Computed values

Mn at the coincidence interface of Rh(111) with TiN(001), substituting on the most compressed Rh site, one solute atom per 1.00 nm², matched at 16:11 surface cells, rotated by 4.3°, TiN strained by 2.4% and -0.8% | r²SCAN (remark: not checked against measurements; an idealized interface, with no sites tried inside the TiN) | E_seg relative to a substitutional site in bulk Rh (negative if bound): -0.11 eV
Ru impurity at the Σ7 (321)[-111] symmetric tilt grain boundary of face-centered cubic Rh, substituting on the most compressed Rh site, one solute atom per 0.81 nm² | r²SCAN (remark: this method missed its lab check) | E_seg relative to a substitutional site in bulk Rh (negative if bound): -0.05 eV